{"formula": "amorphous InGaZnO₄ with a low mass density of 5.24 g cm⁻³", "case": "In atom (neighbours O at 2.12, 2.15, 2.16 and 2.25 Å; H at 1.86 Å; nearest metal Zn at 2.97 Å; 1.86 Å from the defect) at an O vacancy holding one H (charge +1; as H on metal; the missing O was bonded to 2 In and 1 Zn; nearest metals In at 2.0 Å, In at 2.1 Å, Zn at 2.2 Å, Zn at 3.1 Å and Ga at 3.2 Å)", "xc": "LAK on r²SCAN geometries", "remark": "such values missed their lab check, which had only other elements; a learned potential made the glass", "quadrupole coupling C_Q of ¹¹⁵In [MHz]": 221, "field-gradient asymmetry η": 0.20}
{"formula": "amorphous InGaZnO_x (In/Ga/Zn molar ratio 5/1/3)", "case": "In atom (bonded to 6 O; 2.57 Å from the defect) at interstitial H (charge +1; as a hydroxyl; nearest metals Zn at 2.3 Å, Zn at 2.6 Å, In at 2.6 Å, In at 2.6 Å and Ga at 2.8 Å)", "xc": "HSE06 on r²SCAN geometries", "remark": "such values missed their lab check, which had only other elements; a learned potential made the glass", "quadrupole coupling C_Q of ¹¹⁵In [MHz]": -167}